First-principles data

We ran r2SCAN on the (11-20) surface plane of Sc2AsS (R-3m) (slab thickness = 7.5 Å) and found that its WF is 3.5 eV.